[r2SCAN] tetragonal Nd3Ru2B2N3 (I4/mmm, #139): modulus of elasticity in shear = 83 GPa, E = 217 GPa